First-principles data

* AgCu2PS4 [I-42m, no. 121]: PET-OMat-S+D3(BJ) (machine-learned potential) formation energy -0.32 eV/atom
* titanite-type CaGe2O5 [C2/c], -2% biaxial strain in the (001) plane: r²SCAN energy relative to the unstrained cell 8.041 meV/atom, mean in-plane stress, positive in tension -5.822 GPa
* TiRhCuAl [F-43m]: AM05 volume 13.6 Å³/atom
* LaCu2Sn3 [P6/mmm, no. 191]: HSE06 formation energy -0.25 eV/atom
* Li4HCl2Br [P2/m, no. 10]: PET-OMAD-S+D3(BJ) (machine-learned potential) volume 15.2 Å³/atom
* Mg2Zn3S2Te3 [R3m]: r²SCAN volume 26.4 Å³/atom
* AgSn2 [Fm-3m, no. 225], (111) biaxial strain, ε = +0.8%: r²SCAN theoretical band gap 0.00 eV
* Mg2NiPd [Fm-3m, no. 225], in the Mg2NiCu lattice: PBEsol lowest optical phonon at the zone centre (negative if imaginary) 135.5 cm⁻¹